{"compound": "non-crystalline InGaZnO4", "system": "Ga atom (bonded to 6 O; to 5 O without the defect; 3.92 Å from the defect) at interstitial H (charge -1; as H on metal; nearest metals Ga at 1.7 Å, Zn at 1.7 Å, Ga at 3.0 Å, In at 3.3 Å and Ga at 3.4 Å)", "method": "r2SCAN meta-GGA", "remark": "not checked against measurements; a learned potential made the glass; the structure isn't a minimum in HSE06; usually not the lowest form at this charge; without the cell's charged background, about 0.2 eV higher per unit of positive charge; with the core hole its sign may differ", "initial-state Ga 1s core-level shift (CLS) from the mean Ga binding energy in the defect-free film [eV]": 0.01, "initial-state Ga 1s core-level binding energy shift relative to the same atom in the defect-free structure [eV]": -0.31}